## Cs2Ag2MnBr6 (space group R-3m)
r2SCAN+U+rVV10 results
volume per atom: 33.4 Å3/atom

## CuNi6S8 (space group R-3, No. 148)
r2SCAN results
N(EF): 0.31 per eV per atom

## Mg5AlSn4 (space group P4/mmm, No. 123), 119Sn Mössbauer spectrum
r2SCAN results
site-averaged isomer shift δIS (CaSnO3 or SnO2 reference): 2.43 mm/s

## CsCuSeBr6 (space group C2, No. 5)
HSE06 results
calculated electronic band gap: 1.84 eV

## SrMgInSn2 (space group I-4m2)
r2SCAN results
ε2^inter(3 eV): 21
ε2^inter(5 eV): 4.2

## Zr4Ta3 (space group I4/mmm, No. 139)
r2SCAN results
density of states at the Fermi level with spin-orbit coupling: 1.42 per eV per atom
spin-orbit-corrected cohesive energy E_coh: 6.28 eV atom⁻¹

## Mo2NCl8 (space group P2/c, No. 13)
r2SCAN+U+rVV10 results
K/μ: 1.47
longitudinal sound velocity vL: 2.72 km/s
shear-wave speed cs: 1.63 km/s
average sound velocity: 1.80 km/s
θ_Debye: 184 K
κph,min: 0.39 W m-1 K-1

## C10H7F3O3 (space group P-1)
r2SCAN+rVV10 results
mean Bader charge on carbon atoms: 0.44 e
mean Bader charge on hydrogen atoms: 0.17 e
mean Bader charge on oxygen atoms: -1.18 e
mean Bader charge on fluorine atoms: -0.68 e

## C13H18N2O (space group P21, No. 4)
r2SCAN+rVV10 results
carbon 2p occupation number per atom: 2.9
centroid of the occupied C 2p PDOS (E_VBM = 0): -4.89 eV
hydrogen 1s occupation number per atom: 0.7
centroid of the occupied H 1s PDOS (E_VBM = 0): -5.46 eV
oxygen 2p occupation number per atom: 4.7
centroid of the occupied O 2p PDOS (E_VBM = 0): -3.07 eV

## C9H15NO7 (space group P21, No. 4)
r2SCAN+rVV10 results
m*_DOS (electrons): 3.2 m_e
300 K effective density of conduction-band states NC: 1.4e+20 cm^-3
energy distance from the lowest conduction band to the next: 0.19 eV
mh*: 5.6 m_e
density of states effective mass of holes: 4.4 m_e
Nv at room temperature: 2.3e+20 cm^-3

## C13H15NO4S (space group P21)
r2SCAN+rVV10 results
me*: 4.60 m_e

## Zr4GeC2 (space group Cmcm)
r2SCAN results
product of resistivity and electron mean free path along the least favourable axis: 25.9 ×10⁻¹⁶ Ω m²

## IrSe2F (space group R3m, No. 160)
r2SCAN+SOC results
r2SCAN band gap with spin-orbit coupling: 1.32 eV

## barium monogermanide (BaGe) (space group Cmcm, No. 63)
r2SCAN results
Ba 5d contribution to N(EF) in states per eV per Ba atom: 0.27
Ge 4s contribution to N(EF) in states per eV per Ge atom: 0.025
Ge 4p contribution to N(EF) in states per eV per Ge atom: 0.10

## Li7MnN4 (space group P42/nmc, No. 137)
r2SCAN results
effective mass of electrons in the (001) plane: 1.4 m_e
electron m* (∥ c): 48 m_e

## beta-CoSn3
r2SCAN results
average Bader volume of Co: 14.2 Å³
average Bader volume of Sn: 23.3 Å³

## YMn4Al8 (space group I4/mmm, No. 139)
r2SCAN results
ΔEf: -0.37 eV atom⁻¹

## C4H5N9Zn (space group P21/c)
r2SCAN+rVV10 results
conduction-band effective mass along b: 5.6 m_e
electron effective mass at 3° from the a axis: 6.6 m_e
electron m* at 3° relative to the a–b plane normal: 8.0 m_e

## C16H24N6O6S2 (space group P-1, No. 2)
r2SCAN+rVV10 results
nitrogen 2p occupation number per atom: 4.2
centroid of the occupied N 2p PDOS (E_VBM = 0): -5.19 eV
sulfur 3p occupation number per atom: 1.5
centroid of the occupied S 3p PDOS (E_VBM = 0): -6.55 eV

## Zn2SiO5 (space group Imm2)
r2SCAN results
elastic stiffness constant C44: 18.3 GPa
elastic stiffness constant C55: 37.4 GPa
elastic stiffness constant C66: 31.3 GPa

## VCr2Ir3 (space group Cmmm)
r2SCAN results
vanadium 3d occupation number per atom: 3.8
DOS-weighted average of E − EF over occupied V 3d states: -2.39 eV
chromium 3d occupation number per atom: 5.0
DOS-weighted average of E − EF over occupied Cr 3d states: -2.12 eV
iridium 5d occupation number per atom: 7.9
DOS-weighted average of E − EF over occupied Ir 5d states: -3.40 eV

## Rb2GaB5O10·4H2O (space group C2221, No. 20)
r2SCAN shifted to the HSE06 gap results
E_onset (direct absorption, α = 1/μm): 7.34 eV
calculated optical absorption onset relative to Eg: 0.47 eV
E_onset (direct absorption, α = 10/μm): 8.21 eV
direct absorption coefficient at 589 nm: 0.00 per μm
ideal solar cell efficiency for a 0.5 μm thick absorber with direct absorption only: 0.0 %

## Rb3Al2H9 (space group P63/mmc)
r2SCAN results
r2SCAN-calculated gap in the absence of spin-orbit effects: 3.65 eV

## Y8CAs3Se4 (space group R-3m, No. 166)
r2SCAN results
shear modulus μ: 57.2 GPa
modulus of elasticity in tension: 140 GPa
Poisson's ratio: 0.23
ρ: 5.61 g cm⁻³
bulk modulus B: 85.0 GPa
Ranganathan–Ostoja-Starzewski anisotropy index: 0.42